Relaxed structures from a DFT study of CNH2 adsorbed on Al/Cu-terminated η2-CuAl(001) (axes b < c < a)

They can include metastable forms and reference structures, such as a clean host or a free molecule. Learned potentials proposed many of the starting structures, and made any amorphous part.

A slab (Al60CCu55H2N), relaxed in rev-vdW-DF2 with the first 80 atoms held:
119
Lattice="11.861 0 0 -5.7262 10.3872 0 0 0 27.5" pbc="T T F"
Al 3.222 1.439 6
Cu 5.719 1.651 6.026
Al -0.295 3.516 6
Cu 2.202 3.728 6.026
Al 8.048 5.594 6
Cu -1.315 5.806 6.026
Al 4.531 7.671 6
Cu 7.028 7.883 6.026
Al 1.013 9.749 6
Cu 3.511 9.961 6.026
Al 8.217 1.863 6.053
Al 4.699 3.94 6.053
Al 1.182 6.018 6.053
Al -2.335 8.095 6.053
Al 6.008 10.173 6.053
Cu 1.074 1.818 7.314
Cu 9.417 3.895 7.314
Cu 5.9 5.973 7.314
Cu 2.382 8.05 7.314
Cu -1.135 10.128 7.314
Cu 10.333 1.429 7.399
Cu 6.815 3.507 7.399
Cu 3.298 5.584 7.399
Cu -0.219 7.662 7.399
Cu -3.737 9.739 7.399
Al 5.745 1.694 8.638
Al 2.228 3.772 8.638
Al -1.29 5.849 8.638
Al 7.054 7.926 8.638
Al 3.536 10.004 8.638
Al 2.954 0.985 8.86
Al -0.563 3.063 8.86
Al 7.78 5.14 8.86
Al 4.263 7.217 8.86
Al 0.745 9.295 8.86
Al 0.163 0.276 9.083
Al 8.507 2.353 9.083
Al 4.989 4.431 9.083
Al 1.472 6.508 9.083
Al -2.046 8.586 9.083
Cu 7.436 0.541 10.321
Cu 3.919 2.618 10.321
Cu 0.401 4.696 10.321
Cu -3.116 6.773 10.321
Cu 5.227 8.851 10.321
Cu 4.834 0.152 10.406
Cu 1.317 2.229 10.406
Cu -2.201 4.307 10.406
Cu 6.143 6.384 10.406
Cu 2.625 8.462 10.406
Al 9.552 0.107 11.668
Cu 0.189 0.319 11.694
Al 2.686 0.531 11.72
Al 6.035 2.185 11.668
Cu 8.532 2.397 11.694
Al -0.832 2.608 11.72
Al 2.517 4.262 11.668
Cu 5.015 4.474 11.694
Al 7.512 4.686 11.72
Al -1 6.34 11.668
Cu 1.497 6.551 11.694
Al 3.995 6.763 11.72
Al -4.518 8.417 11.668
Cu -2.02 8.629 11.694
Al 0.477 8.841 11.72
Cu 7.404 0.486 12.982
Cu 3.886 2.564 12.982
Cu 0.369 4.641 12.982
Cu -3.148 6.718 12.982
Cu 5.195 8.796 12.982
Cu 4.802 0.097 13.067
Cu 1.284 2.175 13.067
Cu -2.233 4.252 13.067
Cu 6.111 6.33 13.067
Cu 2.593 8.407 13.067
Al 0.214 0.362 14.305
Al 8.557 2.44 14.305
Al 5.04 4.517 14.305
Al 1.523 6.595 14.305
Al -1.995 8.672 14.305
Al 5.775 1.786 14.516
Al 2.27 3.825 14.527
Al -1.264 5.912 14.527
Al 7.119 7.997 14.516
Al 3.538 10.007 14.61
Al 2.981 1.032 14.755
Al -0.531 3.117 14.757
Al 7.808 5.186 14.755
Al 4.318 7.242 14.75
Al 0.74 9.355 14.751
Cu 7.702 0.982 16.128
Cu 10.267 1.317 16.076
Cu 6.714 3.383 16.088
Cu 0.625 5.074 16.133
Cu 3.185 5.44 16.058
Cu -0.291 7.493 16.058
Cu 5.486 9.296 16.128
Cu -3.796 9.591 16.088
Cu 4.186 3.047 16.188
Cu -2.87 7.214 16.188
Al 0.611 0.975 17.143
Al 8.903 3.083 17.143
Al 5.353 5.212 17.123
Al -1.537 9.282 17.123
Cu 4.181 7.475 17.229
Cu 1.01 9.348 17.23
Cu 3.097 1.11 17.266
Al 5.58 1.261 17.315
Cu -0.476 3.21 17.283
Al 2.014 3.373 17.32
Cu 7.821 5.326 17.266
Al -1.536 5.469 17.32
Al 6.754 7.573 17.315
Al 1.681 6.864 17.432
Al 3.531 9.994 17.563
C 2.614 8.442 18.227
N 2.086 7.547 19.313
H 2.815 7.129 19.902
H 1.374 7.986 19.906

A slab (Al60CCu55H2N), relaxed in rev-vdW-DF2 with the first 80 atoms held:
119
Lattice="11.861 0 0 -5.7262 10.3872 0 0 0 27.5" pbc="T T F"
Al 3.222 1.439 6
Cu 5.719 1.651 6.026
Al -0.295 3.516 6
Cu 2.202 3.728 6.026
Al 8.048 5.594 6
Cu -1.315 5.806 6.026
Al 4.531 7.671 6
Cu 7.028 7.883 6.026
Al 1.013 9.749 6
Cu 3.511 9.961 6.026
Al 8.217 1.863 6.053
Al 4.699 3.94 6.053
Al 1.182 6.018 6.053
Al -2.335 8.095 6.053
Al 6.008 10.173 6.053
Cu 1.074 1.818 7.314
Cu 9.417 3.895 7.314
Cu 5.9 5.973 7.314
Cu 2.382 8.05 7.314
Cu -1.135 10.128 7.314
Cu 10.333 1.429 7.399
Cu 6.815 3.507 7.399
Cu 3.298 5.584 7.399
Cu -0.219 7.662 7.399
Cu -3.737 9.739 7.399
Al 5.745 1.694 8.638
Al 2.228 3.772 8.638
Al -1.29 5.849 8.638
Al 7.054 7.926 8.638
Al 3.536 10.004 8.638
Al 2.954 0.985 8.86
Al -0.563 3.063 8.86
Al 7.78 5.14 8.86
Al 4.263 7.217 8.86
Al 0.745 9.295 8.86
Al 0.163 0.276 9.083
Al 8.507 2.353 9.083
Al 4.989 4.431 9.083
Al 1.472 6.508 9.083
Al -2.046 8.586 9.083
Cu 7.436 0.541 10.321
Cu 3.919 2.618 10.321
Cu 0.401 4.696 10.321
Cu -3.116 6.773 10.321
Cu 5.227 8.851 10.321
Cu 4.834 0.152 10.406
Cu 1.317 2.229 10.406
Cu -2.201 4.307 10.406
Cu 6.143 6.384 10.406
Cu 2.625 8.462 10.406
Al 9.552 0.107 11.668
Cu 0.189 0.319 11.694
Al 2.686 0.531 11.72
Al 6.035 2.185 11.668
Cu 8.532 2.397 11.694
Al -0.832 2.608 11.72
Al 2.517 4.262 11.668
Cu 5.015 4.474 11.694
Al 7.512 4.686 11.72
Al -1 6.34 11.668
Cu 1.497 6.551 11.694
Al 3.995 6.763 11.72
Al -4.518 8.417 11.668
Cu -2.02 8.629 11.694
Al 0.477 8.841 11.72
Cu 7.404 0.486 12.982
Cu 3.886 2.564 12.982
Cu 0.369 4.641 12.982
Cu -3.148 6.718 12.982
Cu 5.195 8.796 12.982
Cu 4.802 0.097 13.067
Cu 1.284 2.175 13.067
Cu -2.233 4.252 13.067
Cu 6.111 6.33 13.067
Cu 2.593 8.407 13.067
Al 0.214 0.362 14.305
Al 8.557 2.44 14.305
Al 5.04 4.517 14.305
Al 1.523 6.595 14.305
Al -1.995 8.672 14.305
Al 5.78 1.754 14.537
Al 2.266 3.831 14.545
Al -1.208 5.903 14.518
Al 3.558 10.086 14.53
Al 7.05 7.956 14.561
Al 2.976 1.002 14.665
Al 7.819 5.133 14.706
Al 4.249 7.276 14.744
Al -0.54 3.097 14.765
Al 0.759 9.331 14.776
Cu -2.888 7.107 15.942
Cu -3.83 9.62 15.997
Cu 10.263 1.261 16.132
Cu 6.733 3.367 16.072
Cu 3.215 5.462 16.084
Cu 5.455 9.26 16.078
Cu 7.664 0.956 16.195
Cu 4.201 3.104 16.162
Cu 0.652 5.129 16.195
Cu -0.39 7.547 16.154
Cu 3.069 1.179 17.071
Al 8.923 3.065 17.121
Al 5.435 5.185 17.132
Al 1.88 7.238 17.112
Cu 7.874 5.305 17.218
Al 5.458 1.25 17.276
Cu -0.477 3.191 17.278
Al 1.974 3.33 17.281
Al -1.538 5.486 17.306
Cu 4.395 7.397 17.265
Cu 0.742 9.426 17.311
Al 3.298 9.612 17.318
Al 0.558 0.871 17.363
Al 6.972 7.637 17.455
Al -1.868 9.128 17.546
C -3.78 9.133 18.181
N -4.55 10.184 18.969
H 1.787 0.345 19.587
H -5.266 9.736 19.554

A slab (Al60CCu55H2N), relaxed in rev-vdW-DF2 with the first 80 atoms held:
119
Lattice="11.861 0 0 -5.7262 10.3872 0 0 0 27.5" pbc="T T F"
Al 3.222 1.439 6
Cu 5.719 1.651 6.026
Al -0.295 3.516 6
Cu 2.202 3.728 6.026
Al 8.048 5.594 6
Cu -1.315 5.806 6.026
Al 4.531 7.671 6
Cu 7.028 7.883 6.026
Al 1.013 9.749 6
Cu 3.511 9.961 6.026
Al 8.217 1.863 6.053
Al 4.699 3.94 6.053
Al 1.182 6.018 6.053
Al -2.335 8.095 6.053
Al 6.008 10.173 6.053
Cu 1.074 1.818 7.314
Cu 9.417 3.895 7.314
Cu 5.9 5.973 7.314
Cu 2.382 8.05 7.314
Cu -1.135 10.128 7.314
Cu 10.333 1.429 7.399
Cu 6.815 3.507 7.399
Cu 3.298 5.584 7.399
Cu -0.219 7.662 7.399
Cu -3.737 9.739 7.399
Al 5.745 1.694 8.638
Al 2.228 3.772 8.638
Al -1.29 5.849 8.638
Al 7.054 7.926 8.638
Al 3.536 10.004 8.638
Al 2.954 0.985 8.86
Al -0.563 3.063 8.86
Al 7.78 5.14 8.86
Al 4.263 7.217 8.86
Al 0.745 9.295 8.86
Al 0.163 0.276 9.083
Al 8.507 2.353 9.083
Al 4.989 4.431 9.083
Al 1.472 6.508 9.083
Al -2.046 8.586 9.083
Cu 7.436 0.541 10.321
Cu 3.919 2.618 10.321
Cu 0.401 4.696 10.321
Cu -3.116 6.773 10.321
Cu 5.227 8.851 10.321
Cu 4.834 0.152 10.406
Cu 1.317 2.229 10.406
Cu -2.201 4.307 10.406
Cu 6.143 6.384 10.406
Cu 2.625 8.462 10.406
Al 9.552 0.107 11.668
Cu 0.189 0.319 11.694
Al 2.686 0.531 11.72
Al 6.035 2.185 11.668
Cu 8.532 2.397 11.694
Al -0.832 2.608 11.72
Al 2.517 4.262 11.668
Cu 5.015 4.474 11.694
Al 7.512 4.686 11.72
Al -1 6.34 11.668
Cu 1.497 6.551 11.694
Al 3.995 6.763 11.72
Al -4.518 8.417 11.668
Cu -2.02 8.629 11.694
Al 0.477 8.841 11.72
Cu 7.404 0.486 12.982
Cu 3.886 2.564 12.982
Cu 0.369 4.641 12.982
Cu -3.148 6.718 12.982
Cu 5.195 8.796 12.982
Cu 4.802 0.097 13.067
Cu 1.284 2.175 13.067
Cu -2.233 4.252 13.067
Cu 6.111 6.33 13.067
Cu 2.593 8.407 13.067
Al 0.214 0.362 14.305
Al 8.557 2.44 14.305
Al 5.04 4.517 14.305
Al 1.523 6.595 14.305
Al -1.995 8.672 14.305
Al 5.774 1.773 14.522
Al 2.268 3.828 14.534
Al -1.259 5.911 14.535
Al 7.11 7.99 14.522
Al 3.565 10.052 14.545
Al 2.984 1.03 14.752
Al -0.529 3.12 14.769
Al 7.805 5.188 14.752
Al 4.297 7.274 14.783
Al 0.776 9.353 14.782
Cu 7.683 0.976 16.142
Cu 10.26 1.303 16.085
Cu 6.727 3.373 16.08
Cu 3.217 5.447 16.051
Cu -0.296 7.522 16.054
Cu 5.492 9.274 16.138
Cu -3.809 9.595 16.08
Cu 4.181 3.052 16.189
Cu 0.643 5.101 16.174
Cu -2.86 7.211 16.188
Al 0.601 0.988 17.133
Al 8.921 3.08 17.132
Al 5.387 5.159 17.144
Al -1.597 9.285 17.142
Al 1.79 7.039 17.249
Cu 3.067 1.127 17.26
Al 5.544 1.297 17.328
Cu -0.472 3.213 17.29
Al 2.013 3.384 17.328
Cu 7.853 5.307 17.26
Al -1.522 5.472 17.328
Cu 4.316 7.392 17.314
Al 6.807 7.558 17.328
Cu 0.877 9.423 17.31
Al 3.415 9.791 17.335
C 2.587 8.387 18.45
N 2.601 8.345 19.841
H 1.972 7.715 20.333
H 2.826 9.184 20.371

A slab (Al60CCu55H2N), relaxed in rev-vdW-DF2 with the first 80 atoms held:
119
Lattice="11.861 0 0 -5.7262 10.3872 0 0 0 27.5" pbc="T T F"
Al 3.222 1.439 6
Cu 5.719 1.651 6.026
Al -0.295 3.516 6
Cu 2.202 3.728 6.026
Al 8.048 5.594 6
Cu -1.315 5.806 6.026
Al 4.531 7.671 6
Cu 7.028 7.883 6.026
Al 1.013 9.749 6
Cu 3.511 9.961 6.026
Al 8.217 1.863 6.053
Al 4.699 3.94 6.053
Al 1.182 6.018 6.053
Al -2.335 8.095 6.053
Al 6.008 10.173 6.053
Cu 1.074 1.818 7.314
Cu 9.417 3.895 7.314
Cu 5.9 5.973 7.314
Cu 2.382 8.05 7.314
Cu -1.135 10.128 7.314
Cu 10.333 1.429 7.399
Cu 6.815 3.507 7.399
Cu 3.298 5.584 7.399
Cu -0.219 7.662 7.399
Cu -3.737 9.739 7.399
Al 5.745 1.694 8.638
Al 2.228 3.772 8.638
Al -1.29 5.849 8.638
Al 7.054 7.926 8.638
Al 3.536 10.004 8.638
Al 2.954 0.985 8.86
Al -0.563 3.063 8.86
Al 7.78 5.14 8.86
Al 4.263 7.217 8.86
Al 0.745 9.295 8.86
Al 0.163 0.276 9.083
Al 8.507 2.353 9.083
Al 4.989 4.431 9.083
Al 1.472 6.508 9.083
Al -2.046 8.586 9.083
Cu 7.436 0.541 10.321
Cu 3.919 2.618 10.321
Cu 0.401 4.696 10.321
Cu -3.116 6.773 10.321
Cu 5.227 8.851 10.321
Cu 4.834 0.152 10.406
Cu 1.317 2.229 10.406
Cu -2.201 4.307 10.406
Cu 6.143 6.384 10.406
Cu 2.625 8.462 10.406
Al 9.552 0.107 11.668
Cu 0.189 0.319 11.694
Al 2.686 0.531 11.72
Al 6.035 2.185 11.668
Cu 8.532 2.397 11.694
Al -0.832 2.608 11.72
Al 2.517 4.262 11.668
Cu 5.015 4.474 11.694
Al 7.512 4.686 11.72
Al -1 6.34 11.668
Cu 1.497 6.551 11.694
Al 3.995 6.763 11.72
Al -4.518 8.417 11.668
Cu -2.02 8.629 11.694
Al 0.477 8.841 11.72
Cu 7.404 0.486 12.982
Cu 3.886 2.564 12.982
Cu 0.369 4.641 12.982
Cu -3.148 6.718 12.982
Cu 5.195 8.796 12.982
Cu 4.802 0.097 13.067
Cu 1.284 2.175 13.067
Cu -2.233 4.252 13.067
Cu 6.111 6.33 13.067
Cu 2.593 8.407 13.067
Al 0.214 0.362 14.305
Al 8.557 2.44 14.305
Al 5.04 4.517 14.305
Al 1.523 6.595 14.305
Al -1.995 8.672 14.305
Al 5.8 1.774 14.523
Al 2.223 3.764 14.538
Al -1.246 5.936 14.523
Al 7.088 7.98 14.558
Al 3.567 10.059 14.558
Al 3.007 0.994 14.737
Al -0.581 3.114 14.737
Al 7.811 5.173 14.744
Al 0.759 9.338 14.744
Al 4.323 7.32 14.874
Cu 3.193 5.407 15.875
Cu 10.256 1.301 16.077
Cu 4.14 3.005 16.075
Cu 6.67 3.404 16.131
Cu 0.633 5.076 16.075
Cu -0.239 7.485 16.131
Cu -3.812 9.61 16.077
Cu 7.681 1 16.169
Cu -2.833 7.209 16.17
Cu 5.479 9.276 16.251
Al 8.91 3.094 17.115
Al -1.592 9.297 17.115
Al 0.606 1.026 17.15
Al 5.29 5.277 17.166
Cu 7.81 5.325 17.248
Al 2.067 7.181 17.166
Cu 0.893 9.41 17.248
Cu 3.054 1.162 17.266
Al 5.513 1.307 17.3
Cu -0.457 3.236 17.266
Al -1.517 5.458 17.3
Al 6.909 7.604 17.377
Al 3.324 9.721 17.377
Al 2.051 3.473 17.452
Cu 4.49 7.602 17.838
C 3.434 5.815 17.92
N 2.816 4.769 18.838
H 3.515 4.334 19.454
H 2.096 5.172 19.453

A slab (Al60CCu55H2N), relaxed in rev-vdW-DF2 with the first 80 atoms held:
119
Lattice="11.861 0 0 -5.7262 10.3872 0 0 0 27.5" pbc="T T F"
Al 3.222 1.439 6
Cu 5.719 1.651 6.026
Al -0.295 3.516 6
Cu 2.202 3.728 6.026
Al 8.048 5.594 6
Cu -1.315 5.806 6.026
Al 4.531 7.671 6
Cu 7.028 7.883 6.026
Al 1.013 9.749 6
Cu 3.511 9.961 6.026
Al 8.217 1.863 6.053
Al 4.699 3.94 6.053
Al 1.182 6.018 6.053
Al -2.335 8.095 6.053
Al 6.008 10.173 6.053
Cu 1.074 1.818 7.314
Cu 9.417 3.895 7.314
Cu 5.9 5.973 7.314
Cu 2.382 8.05 7.314
Cu -1.135 10.128 7.314
Cu 10.333 1.429 7.399
Cu 6.815 3.507 7.399
Cu 3.298 5.584 7.399
Cu -0.219 7.662 7.399
Cu -3.737 9.739 7.399
Al 5.745 1.694 8.638
Al 2.228 3.772 8.638
Al -1.29 5.849 8.638
Al 7.054 7.926 8.638
Al 3.536 10.004 8.638
Al 2.954 0.985 8.86
Al -0.563 3.063 8.86
Al 7.78 5.14 8.86
Al 4.263 7.217 8.86
Al 0.745 9.295 8.86
Al 0.163 0.276 9.083
Al 8.507 2.353 9.083
Al 4.989 4.431 9.083
Al 1.472 6.508 9.083
Al -2.046 8.586 9.083
Cu 7.436 0.541 10.321
Cu 3.919 2.618 10.321
Cu 0.401 4.696 10.321
Cu -3.116 6.773 10.321
Cu 5.227 8.851 10.321
Cu 4.834 0.152 10.406
Cu 1.317 2.229 10.406
Cu -2.201 4.307 10.406
Cu 6.143 6.384 10.406
Cu 2.625 8.462 10.406
Al 9.552 0.107 11.668
Cu 0.189 0.319 11.694
Al 2.686 0.531 11.72
Al 6.035 2.185 11.668
Cu 8.532 2.397 11.694
Al -0.832 2.608 11.72
Al 2.517 4.262 11.668
Cu 5.015 4.474 11.694
Al 7.512 4.686 11.72
Al -1 6.34 11.668
Cu 1.497 6.551 11.694
Al 3.995 6.763 11.72
Al -4.518 8.417 11.668
Cu -2.02 8.629 11.694
Al 0.477 8.841 11.72
Cu 7.404 0.486 12.982
Cu 3.886 2.564 12.982
Cu 0.369 4.641 12.982
Cu -3.148 6.718 12.982
Cu 5.195 8.796 12.982
Cu 4.802 0.097 13.067
Cu 1.284 2.175 13.067
Cu -2.233 4.252 13.067
Cu 6.111 6.33 13.067
Cu 2.593 8.407 13.067
Al 0.214 0.362 14.305
Al 8.557 2.44 14.305
Al 5.04 4.517 14.305
Al 1.523 6.595 14.305
Al -1.995 8.672 14.305
Al 2.288 3.846 14.525
Al -1.253 5.9 14.519
Al 7.094 8.017 14.525
Al 5.725 1.694 14.621
Al 3.586 10.039 14.555
Al -0.527 3.111 14.748
Al 7.815 5.213 14.719
Al 0.748 9.296 14.659
Al 2.944 1.065 14.777
Al 4.325 7.245 14.768
Cu 6.744 3.417 15.919
Cu 7.692 0.916 16.047
Cu 10.258 1.303 16.022
Cu -0.316 7.479 16.038
Cu 3.218 5.443 16.089
Cu -3.797 9.604 16.091
Cu 0.654 5.103 16.191
Cu -2.859 7.196 16.175
Cu 5.48 9.31 16.249
Cu 4.249 3.041 16.281
Al 0.591 0.983 17.142
Al 5.419 5.116 17.145
Al 1.895 7.235 17.143
Al -1.583 9.319 17.122
Cu 0.808 9.394 17.075
Cu 7.862 5.256 17.224
Cu 3.131 1.138 17.314
Cu -0.525 3.172 17.271
Al 2.002 3.356 17.295
Al -1.562 5.384 17.266
Cu 4.349 7.38 17.287
Al 6.821 7.518 17.293
Al 8.748 2.9 17.395
Al 3.313 9.674 17.45
Al 5.734 1.431 17.628
C 7.659 1.449 18.232
N 8.427 0.398 19.023
H 9.149 0.848 19.6
H 2.091 10.248 19.653
